DFT results

Task: estimate the DFT-r2SCAN result for P42/nmc tetragonal Hf₀.₅Zr₀.₅O₂, Ca on 3.12% of cation sites, compensating O vacancies on 1.56% of O sites (clamped to the polar phase's (001) plane at -2% biaxial strain, in its own lowest orientation, one quasi-random Zr16Hf15CaO63 cell) (remark: the same calculation in r2SCAN+rVV10 missed its lab check).
Answer: energy relative to the polar Pca21 film 33.6 meV per formula unit

Q: What does DFT-PBEsol give for P42/nmc tetragonal HfO₂, Mg on 3.12% of cation sites, compensating O vacancies on 1.56% of O sites (clamped to the polar phase's (111) plane at -3% biaxial strain, in its own lowest orientation, one quasi-random Hf31MgO63 cell) (remark: the same calculation in r2SCAN+rVV10 missed its lab check; the tetragonal cell is distorted, and is tetragonal only on average)?
A: The energy relative to the polar Pca21 film is -22.6 meV per formula unit.

Q: What does DFT-r2SCAN give for Gd-substituted Pbca Hf₀.₅Zr₀.₅O₂ (antipolar orthorhombic), Gd/(all cations) = 6.25%, compensating O vacancy site fraction = 1.56% (clamped to the polar phase's (001) plane at -3% biaxial strain, in its own lowest orientation, one quasi-random Hf15Zr15Gd2O63 cell) (remark: not checked against measurements)?
A: The energy relative to the polar Pca21 film is -79.0 meV per formula unit.

Q: What does HSE06 on r²SCAN+rVV10 geometries give for ZrO₂:Ba (3.12 cat%) in the monoclinic P21/c phase with compensating V_O on 1.56% of sites (clamped to the polar phase's (001) plane at +3% biaxial strain, in its own lowest orientation, one quasi-random Zr31BaO63 cell) (remark: not checked against measurements)?
A: The energy relative to the polar Pca21 film is -104.0 meV per formula unit.